formula, symmetry, system, theory, ionization potential [eV]
calcium lanthanum silicide Ca₃La₂Si₄, P2₁/c, "(111̄) slab, outermost layer a half-occupied layer of Ca, subsurface La, from the bulk band edges", HSE06, 2.5